Calculated properties

ZnPbHgSnS₄ [Pmm2, #25] by MS0 (remark: doubtful: it includes the strain energy of another functional's geometry) -> ΔEf -0.26 eV/atom
Sc6AsPS4 [C2/m] by BEEF-vdW -> ΔEf -1.76 eV/atom
AgCu₂Sn₄ [R3̄m, #166] by SevenNet-0 (machine-learned potential) -> ΔEf -0.01 eV/atom
Pb2ZnO2I2 [C2/m] by LDA -> ΔEf -1.22 eV/atom
Ba₂SrIn₂As₄ [C2/m, #12] by rev-vdW-DF2 (remark: doubtful: it includes the strain energy of another functional's geometry) -> ΔEf -0.84 eV/atom
Pb₃S₂BrCl [Cm, #8] by mBEEF -> ΔEf -0.83 eV/atom
TaNb₅As₂P₄ [Imm2, #44] by vdW-DF3-opt2 (remark: doubtful: it includes the strain energy of another functional's geometry) -> ΔEf -0.91 eV/atom
Mg₆Se₅S [P6̄2m, #189] by r2SCAN -> ΔEf -1.48 eV/atom
KAg2Cu3P2 [R-3m] by PET-OMAD-S (machine-learned potential) -> ΔEf -0.09 eV/atom
Lu2Ir3Ga [R-3m] by PET-OMat-S (machine-learned potential) -> ΔEf -0.88 eV/atom
Pd₅ZnAs [P4/mmm, #123] by r²SCAN+D3(BJ)-ATM -> ΔEf -0.44 eV/atom
NiAlF₆ [C2/m, #12] by RPA@r²SCAN -> ΔEf -2.65 eV/atom